First-principles data

AuKS2 in P4/mbm was studied in GGA-PBEsol, where its magnetization M equals 0.00 Bohr magnetons per atom.
Within r2SCAN+rVV10, KBr2F in P4/mmm is found to have a calculated E_gap of 1.51 eV.
Within r²SCAN, SrUO4 in R-3m is found to have an ε_elec from r2SCAN of 5.63.
Ir2FeHf in P4/mmm (without spin polarization) was studied in r²SCAN, where its enthalpy of formation equals -0.39 eV atom⁻¹.
Within r2SCAN+U+rVV10, VNaF3 in Pnma is found to have an atomic volume of 12.0 Å³/atom.
Within r²SCAN, Mo2Cu2NaCl9 in P-6 is found to have a magnetization M of 0.29 Bohr magnetons per atom.
Mn3CoO4 in Cmmm was studied in r2SCAN+U, where its magnetization M equals 0.00 Bohr magnetons per atom.
Within r²SCAN, Ta2Te3 in C2/m is found to have an enthalpy of formation of -0.42 eV atom⁻¹.